First-principles data

At the r²SCAN level, an O atom (bonded to 2 Ga and 1 Zn; 3.49 Å from the defect) at interstitial H (charge -1; as H on metal; nearest metals Ga at 1.6 Å, Ga at 2.5 Å, Zn at 2.6 Å, Ga at 2.9 Å and Ga at 3.1 Å) in amorphous gallium-zinc oxide (2:1 Ga:Zn) (remark: such values missed their lab check; a learned potential made the glass; usually not the lowest form at this charge) shows a quadrupole coupling C_Q of ¹⁷O of 5.38 MHz and a field-gradient asymmetry η of 0.65.